| crystal | space group | case | theory | remark | result |
|---|---|---|---|---|---|
| gaseous OsF | - | name: osmium monofluoride | binary-encounter-Bethe (BEB) theory on G0W0 levels//ωB97X-D3(BJ) | not checked against measurements | electron-impact ionization rate coefficient (Maxwellian electrons, kT = 2 eV) 5.8e-16 m³/s; electron-impact ionization rate coefficient (Maxwellian electrons, kT = 3 eV) 3.4e-15 m³/s; electron-impact ionization rate coefficient (Maxwellian electrons, kT = 5 eV) 1.7e-14 m³/s; electron-impact ionization rate coefficient (Maxwellian electrons, kT = 10 eV) 6.9e-14 m³/s |
| Si substituted for one N atom 4.3 Å below the TiN(100) surface | - | - | r2SCAN+rVV10 on rescaled rev-vdW-DF2 geometries | the same calculation in rev-vdW-DF2 missed its lab check on pure metals; run without spin, though it may be magnetic | substitution energy (Si taken from solid Si, N returned to gaseous NH3 minus 3/2 H2) 6.33 eV |
| Ru/Si-terminated CsCl-type RuSi(110) precovered with 14.4 Si per nm², with C2H2 adsorbed | - | 0.97 nm² cell | rev-vdW-DF2 | this method missed its lab check on clean surfaces; the surface itself rearranges; an adsorbed state may be short-lived | adsorption energy (negative if bound) -2.44 eV; change in adsorption energy from the clean surface (positive if weaker) -0.57 eV |
| diffusive transport of zinc along the Σ3[1-10](112) symmetric tilt GB in rhodium (fcc) | - | - | RPBE | the same calculation in r2SCAN missed its lab check | activation energy including any defect formation (along [1-10]) 2.20 eV; activation energy including any defect formation (along [11-1]) 2.22 eV |
| amorphous In-Zn oxide (In:Zn = 1:2) | - | O atom (bonded to 2 In and 1 Zn; 3.92 Å from the defect) at an O vacancy holding two H (charge +2; as one H on metal and a hydroxyl; the missing O was bonded to 1 In and 3 Zn; nearest metals Zn at 1.7 Å, In at 1.9 Å, Zn at 2.2 Å, Zn at 2.7 Å and In at 3.3 Å) | LAK on r2SCAN geometries | such values missed their lab check; a learned potential made the glass | quadrupole coupling C_Q of ¹⁷O 3.97 MHz |
| GaAlAs2 (space group P-4m2) with 12.5% of the Al atoms replaced by Zn (1.4×10²¹ cm⁻³) | - | ordered alloy, periodic array of neutral dopants, at the undoped r2SCAN lattice, no spin-orbit coupling | HSE06 on r2SCAN geometries | this method missed its lab check | computed change in the band gap on doping (between the host-like band edges) -0.102 eV |
| Ru(EtCp)2 adsorbed on bare Al(111) | - | coverage 0.91 per nm², intact | r2SCAN+rVV10 | - | deformation energy of the surface 0.00 eV; deformation energy of the adsorbate 0.01 eV; interaction energy of the deformed adsorbate and surface -0.69 eV; nonlocal dispersion term of the adsorption energy -0.52 eV |
| zinc-blende AlAs | #216 | Ca interstitial (Ca_i), in the lowest form on its migration path | HSE06 hybrid DFT | not checked against measurements | relaxation volume (charge +2, Fermi level at the valence band top) 22.7 Å³; relaxation volume (charge +2, Fermi level at the conduction band bottom) 15.8 Å³ |
| wurtzite GaN | P63mc | In on Ga's site next to interstitial N, net spin 1 μB at charge 0 and 0 μB at charge -1 | DD-r2SCAN | the pair isn't bound at some charges | mass-weighted displacement ΔQ between the charge states (0/-1) 2.55 amu^½ Å; largest displacement of an atom between the charge states (0/-1) 0.24 Å |
| ScN | Fm-3m | in tension along [111], other stresses relaxed | r2SCAN meta-GGA | past the first instability in r2SCAN | transverse strain (perpendicular to the load and to [1-10], at 40% tensile strain) -0.1 %; transverse strain (perpendicular to the load and to [1-10], at 42.5% tensile strain) 0.1 %; transverse strain (perpendicular to the load and to [1-10], at 45% tensile strain) -0.1 % |
| interstitial F in amorphous In-Ga oxide (In:Ga = 1:5) | - | charge -1, as a fluoride ion, with F bonded to Ga at 2.08 Å, Ga at 2.09 Å | r2SCAN meta-GGA | a learned potential made the glass | highest harmonic wavenumber of the defect's atoms, with the host held 342 cm-1; Bader charge of that F -0.81 e |
| AlN(10-10) with one NH2 on each surface Al atom and one H on each surface N atom | - | C atom (in C5H7O2, which has no bond to the surface; bonded to 3 H and C; one of 2 alike) of reacted acetylacetone (enol) (split into C5H7O2 (with no bond to the surface) and H (on N)), coverage 1.08 per nm² | PBEsol ΔSCF on r2SCAN+rVV10 geometries | not checked against measurements; other products may be lower | core-level C 1s binding-energy shift (relative to C bonded to 3 H and C in gaseous Hacac, a mean over 2 such atoms) -1.82 eV |
| hydroxylated (-111)-oriented monoclinic HfO2 surface with 2.3 × 10¹⁴ terminal and 2.3 × 10¹⁴ bridging OH per cm² | - | band of the Mo-Cl stretch of Cl bonded to Mo (mixed with the Hf-O stretch of O bonded to Hf and Mo; one mode per cell) at the reacting site before the step O-H* + O-MoO2Cl* → (O)2MoO2* + HCl (earlier: MoO2Cl2 binds at O-H and loses Cl as HCl), 1.3 nm² cell | r2SCAN+rVV10 | not checked against measurements; other bonds also changed, which the equation doesn't show | infrared intensity (per cell, field normal to the surface) 7.3 km/mol |
| HfB2 | #191 | brittle cleavage parallel to the (10-10) crystallographic plane, AlB2-type structure, with a stepped cut in a cell of 4.69 × 4.69 Å at 96° | r2SCAN+rVV10 on r2SCAN geometries | not checked against measurements; r2SCAN probably overstates the clean faces' magnetism | relaxed work of separation (both faces together, for the lowest structure found in r2SCAN) 8.18 J/m² |
| amorphous In-Zn oxide (In:Zn = 5:1) | - | O atom (bonded to 2 In and 1 Zn; to 3 In and 1 Zn without the defect; 3.43 Å from the defect) at an O vacancy holding one H (charge -1; as H on metal; the missing O was bonded to 4 In; nearest metals In at 2.0 Å, In at 2.2 Å, In at 2.3 Å, In at 2.4 Å and Zn at 3.3 Å) | LAK on r2SCAN geometries | such values missed their lab check; a learned potential made the glass; it may ionize in a larger cell; metals trap two of the electrons, and in HSE06 such forms are almost never as stable as charge +1 | quadrupole coupling C_Q of ¹⁷O 4.03 MHz |
| ordered Hf0.5Zr0.5O2 | #7 | Y–W defect pair (Y_Hf–W_Hf), an ordered alloy, in its lowest form at each charge | r2SCAN meta-GGA | its two charges lie on unlike sites or axes; not checked against measurements | transition level above valence band (0/-1) 2.99 eV; pressure coefficient of the transition level's height above the valence band (0/-1) 13 meV/GPa; pressure coefficient of the transition level's depth below the conduction band (0/-1) 0 meV/GPa |